rev-vdW-DF2 run on Ge2Ga2Te5 [P-3m1], under biaxial strain of +3% in the (0001) plane, other dimensions fixed finished: average in-plane stress (tensile positive) = 2.624 GPa